{"formula": "PtF2Br2", "sg": "Cmmm", "xc": "HSE06+D3(BJ)", "remark": "without LO-TO splitting", "ω_max(Γ) [cm^-1]": 586}
{"formula": "intermetallic Rh3Al5", "sg": "Cmm2", "xc": "PBEsol+DMFT", "max. long-lived d moment (PM state) [Bohr magnetons]": 0.037, "largest instantaneous d-shell magnetic moment [Bohr magnetons]": 1.127, "mass enhancement m*/m": 1.055}
{"formula": "Cd2HgZn2S5", "sg": "R3m", "xc": "PET-OMAD-S+D3(BJ) (machine-learned potential)", "compression modulus [GPa]": 69}
{"formula": "palladium boride PdB", "sg": "I41/amd", "xc": "DFT (PBEsol)", "remark": "doubtful: it relaxed to a cell whose proportions differ from the given one's by over 8%", "calculated band gap [eV]": 0.0}
{"formula": "W2Pt3", "sg": "I4/mmm", "case": "on the lattice of Cr2Pt3", "xc": "DFT (LDA)", "calculated band gap [eV]": 0.0}
{"formula": "Si5C3", "sg": "R3m", "case": "+2% uniaxial strain along [0001], other dimensions held", "xc": "WC", "density of states N(E) averaged over approximately EF ± 0.2 eV [states/eV per atom]": 0.173}
{"formula": "half-Heusler NbIrGe", "xc": "DFT (r2SCAN)", "calculated band gap [eV]": 0.9}
{"formula": "ScSbSe", "sg": "I4/mmm", "xc": "SOGGA11", "compression modulus [GPa]": 75}
{"formula": "Ba5Sb2OTe", "sg": "P4/mmm", "xc": "N12", "average volume per atom [Å^3/atom]": 38}
{"formula": "GeSi3C3Sn", "sg": "R3m", "xc": "r2SCAN+SOC", "average volume per atom [Å^3/atom]": 14}
{"formula": "Ga3AsSb2", "sg": "Cmc21", "xc": "DFT (PBEsol)", "average volume per atom [Å^3/atom]": 26}
{"formula": "GaSb3Se4Te2", "sg": "R3m", "case": "+1.6% biaxial strain in the (0001) plane, other dimensions held", "xc": "r2SCAN+rVV10", "remark": "without LO-TO splitting", "ω_max(Γ) [cm^-1]": 198}